[r2SCAN] silicon dangling bond with O_2Ge back-bonds near the interface of a SiO2 layer on Ge(001), 1.1 Å into the amorphous SiO2 from interface 2, total charge +1, reaction: Si-H → bare Si + H in a nearby bond (remark: one path at one site in one model; a route with other bond changes is lower; more than one step, with one saddle converged; the same calculation in HSE06 missed its lab check): ETS relative to neutral passivated site + hole at Ge VBM = 2.57 eV